DFT results

L10 FeNi [P4/mmm]; rSCAN (remark: doubtful: it includes the strain energy of another functional's geometry); energy of mixing from Fe and Ni in the Fm-3m structure -297.9 meV/atom